A (11-20) film of CdZn (about 9 Å thick, with In for the outermost Cd) was studied in DFT (LDA), where its density of states within about 0.2 eV of the Fermi energy equals 0.330 states/eV per atom.